Calculated properties

orthorhombic NbWC2 (Imm2)
functional: RPA@r²SCAN
mixing energy relative to WC and NbC in the P-6m2 structure: 14.65 meV atom⁻¹

Fe2GaSi (P4/mmm)
functional: PBEsol
remark: doubtful
degree of spin polarisation around E_F: -9.40 %

tetragonal Zr4MoIn3 (P4/mmm), neutral zirconium-on-molybdenum antisite defect, 32-atom cell
functional: r2SCAN
DOS within ~0.4 eV of E_F: 0.653 states/eV per atom

MnIr2Co (P4/mmm)
functional: r2SCAN
lattice parameter a: 3.873 Å
unit cell dimension c: 3.547 Å

monoclinic Mg3Pt7 (C2/m), (100) slab, 6.9 Å film
functional: r²SCAN+D3(BJ)
DOS within ~0.2 eV of E_F: 0.733 states/eV per atom

cubic Cu5Sn (F-43m)
functional: PBEsol
DOS within ~0.4 eV of E_F: 0.386 states/eV per atom

tetragonal SrNi2Si2N (I4/mmm)
functional: vdW-DF
DOS within ~0.4 eV of E_F: 0.357 states/eV per atom

barite-type TlO4Cl, (001) slab, 11.2 Å film
functional: TASK
theoretical E_gap: 6.90 eV

monoclinic Hf2Mo3Si4 (P21/c), (010) slab, 10.0 Å film
functional: r2SCAN
workfunction: 3.78 eV

hexagonal SrCu2Sn (P63/mmc), (10-10) slab, 7.6 Å film
functional: HSE06
remark: doubtful: it includes the strain energy of another functional's geometry
E_surf: 1.00 J/m²

tetragonal MgIn2Bi (P4/mmm), neutral bismuth-on-indium antisite defect, 32-atom cell, from the pure elements
functional: MACE-MPA-0 (machine-learned potential)
remark: doubtful: it relaxed to a cell whose proportions differ from the given one's by over 8%
energy of formation: 0.16 eV

L10 PdCd, (110) slab, 10.6 Å film
functional: LDA
workfunction: 4.60 eV

rhombohedral Pd3Ge4 (R-3m)
functional: PBEsol
elastic stiffness constant C33: 227.9 GPa
elastic stiffness constant C44: 39.76 GPa
polycrystalline Poisson's ratio ν (Hill average): 0.391
aggregate compressional wave velocity V_P: 4.428 km/s
transverse elastic wave velocity in the polycrystal: 1.874 km/s
Debye temperature derived from elastic moduli: 244.7 K

triclinic RbGaF3 (P1), neutral copper interstitial, 30-atom cell, from the pure elements
functional: r2SCAN
remark: doubtful: two programs disagree under PBEsol
energy of formation: 2.57 eV

trigonal Ti10Sn7 (P-31m), (11-20) slab, 8.1 Å film
functional: HSE06
theoretical E_gap: 0.00 eV

cubic Zr6AuGa (Pm-3), aluminum substitutional on gallium, 1 in 4
functional: r2SCAN
lattice parameter a: 5.500 Å
mean dopant-site bond length (CN = 12): 3.084 Å
ΔV/V (per-atom volumes): 0.230 %

Pt2Cu3Al2 (R3m), neutral Cu vacancy (next to 6 Al and 6 Cu), 28-atom cell, from the pure elements
functional: PBEsol
energy of formation: 1.09 eV

tetragonal Ag2Cu3 (P4/mmm), (101) slab, 8.3 Å film
functional: PBEsol
remark: doubtful
DOS within ~0.2 eV of E_F: 0.352 states/eV per atom

tetragonal LaTiPt2Zn (I-4m2)
functional: MACE-MPA-0 (machine-learned potential)
Voigt–Reuss–Hill shear modulus: 23.98 GPa
Hill-averaged Young's modulus: 66.97 GPa
elastic stiffness constant C11: 129.8 GPa
elastic stiffness constant C12: 94.23 GPa
elastic stiffness constant C13: 92.29 GPa
elastic stiffness constant C33: 150.8 GPa

monoclinic Fe2PdMn5Co (Cm)
functional: PBEsol
remark: doubtful
theoretical E_gap: 0.00 eV

Cs5AgO2Te (P4/mmm)
functional: PBEsol
remark: doubtful
hole effective mass (harmonic mean over directions): 1.568 m_0

tetragonal MnFe3CoNi (P4mm), (110) slab, 5.2 Å film
functional: HSE06
net magnetization: 2.59 μ_B/atom

Ti3IrO (I4/mcm), Sb substituting for Ir, 1 in 8
functional: r2SCAN
ΔE_sub: 1.46 eV

C15 TiCr2, vanadium substitutional on titanium, 1 in 8
functional: PBEsol
DOS within ~0.4 eV of E_F: 0.652 states/eV per atom